First-principles data

Q: What does DFT (r2SCAN) give for an O atom (bonded to 1 In and 3 Ga; 2.88 Å from the defect) at interstitial H (charge +1; as a hydroxyl; nearest metals In at 2.5 Å, In at 2.7 Å, Ga at 2.7 Å, Ga at 2.9 Å and In at 3.1 Å) in amorphous InGaZnO4 (remark: not checked against measurements; a learned potential made the glass; without the cell's charged background, about 0.2 eV higher per unit of positive charge; with the core hole its sign may differ)?
A: The ΔEB(O 1s, initial state) with respect to the pristine-film O average is 0.49 eV and the initial-state O 1s core-level binding energy shift relative to the same atom in the defect-free structure is 0.04 eV.